DFT results

According to PBE0-D3(BJ) on r2SCAN+rVV10 geometries, one N2 molecule in amorphous Si2N2O network (guest in the most stable position of one cell, its centre 2.62 Å from the nearest atom of the empty glass, nearest guest–host pair N–N at 2.71 Å) (remark: not checked against measurements; a learned potential made the glass; for the intact gas, which may also react with the glass) has an E(host + dissolved gas) − E(host) − E(free gas) of 0.23 eV.

According to PBEsol on HSE06 geometries, Al on Zn's site next to a vacancy of In in InGaZnO4 (P2/m) (Ga and Zn ordered in rows, charge -1, spin 1/2, on the In site with 6 O at a mean 2.19 Å, about Cs symmetry, nucleus: In with 6 O at 2.15 to 2.22 Å, 3.83 Å from the atom with the most spin) (remark: the isotropic part lacks core polarization) has a Fermi contact hyperfine parameter a of ¹¹⁵In of -0.79 MHz and a ¹¹⁵In dipolar hyperfine coupling T (A∥ = A_iso + 2T) of 0.30 MHz.

According to transition-state theory on ωB97M-V//r2SCAN+rVV10, tetrakis(dimethylamido)hafnium adsorbed on a full inhibitor layer of acetic acid (bound by AcOH + OH* → C2H3O2* + H2O; 0.7 per nm²) on amorphous SiO2 with a methylated surface, used as a model of SiOCH, having 2.8 Si-CH3 and 1.4 OH per square nanometer (supercell area 1.45 nm², p_gas = 10 Pa) (remark: not checked against measurements; one patch of a glass that a learned potential made; the slab may have a lower form; with estimated vibrations) has a log10 of the fractional coverage of physisorbed or chemisorbed intact molecules in equilibrium with the gas at 250 °C, not counting reactions of -7.5.

According to RPBE ΔSCF on r2SCAN+rVV10 geometries, a C atom (bonded to 2 H, C and S) of intact adsorbed BuSH on uncovered (111) face of iridium (at a coverage of 0.98/nm²) (remark: not checked against measurements) has a core-level C 1s binding-energy shift (relative to C bonded to 2 H, C and S in gaseous BuSH, after adding the adsorbate-free surface's work function) of -1.06 eV.

At the rev-vdW-DF2 level, dissociation of adsorbed AlCl3F into adsorbed AlCl2F and an adsorbed Cl atom on Al-terminated γ-TiAl(110) shows a length of the breaking Al-Cl bond in the transition state of 2.79 Å, a magnitude of the imaginary frequency at the transition state in the rigid-slab approximation of 41 cm-1, a net QTAIM charge on the adsorbate in the transition state of -2.06 e and a change in forward activation energy on including zero-point energy of 0.00 eV.

At the transition-state theory on HSE06-D3(BJ)//r2SCAN+rVV10 level, the reaction O-H* + MoCl5 → O-MoCl4* + HCl at a full inhibitor layer of ethanol (bound by EtOH + OH* → C2H5O* + H2O; 5.9 per nm²) on amorphous HfO2 with 6.7 OH per nm² (1.19 nm² cell, gas at 10 Pa) (remark: not checked against measurements; from a constrained structure, not a true saddle; its electronic state is in doubt; one patch of a glass that a learned potential made; with estimated vibrations) shows a log10(r_net / s⁻¹) per site at 250 °C, competing reactions neglected of -3.3, a log10(r_net / s⁻¹) per site at 400 °C, competing reactions neglected of -3.0 and a log10(r_net / s⁻¹) per site at 550 °C, competing reactions neglected of -2.8.

At the LDA level, polar orthorhombic (Pca21) HfO2 with uncompensated vacancies on 1.56% of the O sites ((001) film at -2% biaxial strain, Hf32O63 cell, uniform polarization reversal through the tetragonal structure) (remark: not checked against measurements) shows a ΔEsw (switching barrier) of 77.2 meV per formula unit, an energy of the switched state relative to the initial state, with the dopant sites unchanged of 0.1 meV per formula unit and a spontaneous polarization Ps (half the switched charge along c) of 62.7 μC/cm2.

According to LC-ωPBE-D3(BJ)/SMD//B3LYP-D4, hydrolytic cleavage of the silicon–germanium bond of the SiGe model compound SiH(OH)2-GeH3 by H2O in an aqueous medium (direct reaction in pure water with no adduct, 3 more waters included explicitly, alternative to the lowest route found) (remark: this method missed its lab check; ωB97M-V's barriers for Ge and SiGe are far above those from measured etch rates) has a Gibbs free energy of activation ΔG‡ at 25 °C for the greatest climb from the reactants or any previously reached minimum of 92.0 kJ mol⁻¹.

At the optB88-vdW//rev-vdW-DF2 level, an adlayer of CH2CHCH2 on Mo(111) (1.2 nm² cell) shows an E_f per adsorbate at 5.8 nm⁻² (average, referenced to CH4(g) and H2(g)) of 2.20 eV.

At the RPBE//r2SCAN+rVV10 level, the etch step (*Si)2SiBr2 + HBr(g) → (*Si)SiBr3 + *SiH (HBr breaking the Si-Si back bond; once the site has reacted with 1 HBr) on Si(111), with one Br on each top Si atom (1.15 nm² cell) (remark: r2SCAN+rVV10 missed its lab check on barriers; a barrierless path may exist; a higher saddle may lie on the way; includes the strain of a crowded layer; other bonds change too; the saddle covers only a later part of the step; the saddle covers only part of the step) shows a reverse activation energy of 1.59 eV.

According to rev-vdW-DF2, SiF4 adsorbed on bare NiAl(110) (coverage 1.08 per nm², intact) (remark: partly dissociated, with a bond stretched by over 18%) has a shortest bond from adsorbate Si to surface Ni of 2.22 Å.

According to r2SCAN+rVV10, wurtzite ZnO with Li on 16.7% of the cation sites and B on 16.7% of the cation sites (stress-free, one quasi-random Zn32Li8B8O48 cell, single domain) has a clamped-ion piezoelectric constant e33 of -0.51 C/m2, an e33^int of 1.86 C/m2 and a C33 at fixed internal atomic coordinates of 342 GPa.

According to r2SCAN, vacant O site in amorphous In–Ga–Zn oxide (In:Ga:Zn = 4:1:1) (EF at the CBM, referenced to ½O2) (remark: a learned potential made the glass; not checked against measurements) has a standard deviation of the defect formation energy across sites (q = +2) of 0.56 eV.

According to ωB97M-V//ωB97X-D3(BJ), the gas-phase dissociation SnF4(NCMe)⁺ (rearranged) → SnF4 + MeCN⁺ (NCMe: acetonitrile) (remark: not checked against measurements) has a dissociation energy (T = 0 K) of 1.69 eV.

At the scalar-relativistic ωB97M-V level, the He + Mn system (two neutral atoms in free space) (pair energy minus the sum of the isolated-atom energies, lowest state found) (remark: not checked against measurements) shows an energy relative to the separated atoms at R = 1.2 Å of 5.966 eV, an energy relative to the separated atoms at R = 1.3 Å of 4.213 eV, an energy relative to the separated atoms at R = 1.4 Å of 3.037 eV, an energy relative to the separated atoms at R = 1.5 Å of 2.274 eV, an energy relative to the separated atoms at R = 1.6 Å of 1.762 eV and an energy relative to the separated atoms at R = 1.8 Å of 1.133 eV.

At the optB88-vdW//rev-vdW-DF2 level, the HCHO adsorbate on Rh(111) (remark: the same calculation in rev-vdW-DF2 missed its lab check on binding energies) shows an adsorption Gibbs free energy ΔG_ads(T, p) at T = 200 °C and p = 10 Pa, harmonic approximation of 0.19 eV, an adsorption Gibbs free energy ΔG_ads(T, p) at T = 300 °C and p = 10 Pa, harmonic approximation of 0.45 eV and an adsorption Gibbs free energy ΔG_ads(T, p) at T = 400 °C and p = 10 Pa, harmonic approximation of 0.71 eV.

At the harmonic transition-state theory on optB88-vdW//rev-vdW-DF2 level, SiHF2(ads) → SiF2(ads) + H(ads) on Si-terminated tetragonal MoSi2(112) (remark: the same calculation in rev-vdW-DF2 missed its lab check on barriers; no saddle, as the path falls straight to the products) shows a log₁₀ of the forward rate constant kf (s⁻¹) at 200 °C of 7.5, a log₁₀ of the forward rate constant kf (s⁻¹) at 300 °C of 8.3, a log₁₀ of the forward rate constant kf (s⁻¹) at 400 °C of 8.8 and a log10 kb (s⁻¹ per site, unit coverages) at 300 °C of 7.6.

At the HISS level, substitutional Re on the Si site in 4H-SiC (P6_3mc) (Si(h) site, total magnetization 1 μ_B (q = 0) and 0 μ_B (q = -1)) (remark: such values missed their lab check) shows a lattice relaxation energy in charge state 0, starting from the relaxed structure of charge state -1 of 0.27 eV, a Huang–Rhys S of the final charge state 0 after a vertical transition at the geometry of charge state -1 of 4.4, an effective vibrational quantum ħΩ at charge 0 along the generalized coordinate Q between charge states 0 and -1 of 49 meV, a lattice relaxation energy in charge state -1, starting from the relaxed structure of charge state 0 of 0.25 eV, a Huang–Rhys S of the final charge state -1 after a vertical transition at the geometry of charge state 0 of 4.2 and an effective vibrational quantum ħΩ at charge -1 along the generalized coordinate Q between charge states 0 and -1 of 47 meV.

According to ωB97M(2)//PBE0-D3(BJ), the gas-phase reaction Hf(OiPr)4 + H2O → Hf(OH)(OiPr)3 + iPrOH (remark: not checked against measurements; the saddle lies below the separated products; the reactants first form a complex; the barrier from the reactants' complex may be much higher) has a one-step activation enthalpy at 298 K relative to the separated reactants of -13.5 kJ mol⁻¹.

According to RPBE on rescaled r2SCAN geometries, interstitial Cl in Ru (P63/mmc) (under 1 bar of Cl2, if no compound forms) (remark: not checked against measurements; the small cell strains the interstitial, raising its energy) has a log₁₀ solubility of Cl (Cl/host atomic ratio) at 100 °C of -98.6, a log₁₀ solubility of Cl (Cl/host atomic ratio) at 400 °C of -56.8 and a log₁₀ solubility of Cl (Cl/host atomic ratio) at 800 °C of -37.4.

According to RPBE//rev-vdW-DF2, ZrBr (R-3m) (remark: not checked against measurements; its phonons are doubtful) has a harmonic-phonon reaction free energy for formation from solid Zr and Br2 gas (200 °C, 1 bar) of -0.730 eV per atom, a harmonic-phonon reaction free energy for formation from solid Zr and Br2 gas (300 °C, 1 bar) of -0.686 eV per atom and a harmonic-phonon reaction free energy for formation from solid Zr and Br2 gas (400 °C, 1 bar) of -0.641 eV per atom.

According to RPBE on rescaled r2SCAN geometries, the Mo_Cu-O_i pair in cubic Cu (Fm-3m) (supercell, N_sites = 108) (remark: not checked against measurements) has a binding energy Eb in the most energetically favorable arrangement identified (positive values indicate attraction) of 0.728 eV.

According to r2SCAN-D4//ωB97X-D3(BJ), the reaction MnCl(CO)5(g) → Mn(CO)5(g) + Cl(g) (remark: not checked against measurements) has a BDE(0 K) of 3.05 eV.

According to ωB97M-V//r2SCAN+rVV10, SiHCl3 adsorbed on fluorinated wurtzite ZnO(10-10), with 11.9 F per nm² (coverage 0.75 per nm², reacted: split into SiHCl2 (on O) and Cl (on Zn), 1 Si-Cl bond opened) (remark: not checked against measurements; the surface is metastable, as it has a lower form; other products may be lower) has a reactive adsorption energy E_ads vs. gas-phase adsorbate (more negative = stronger binding) of -1.81 eV.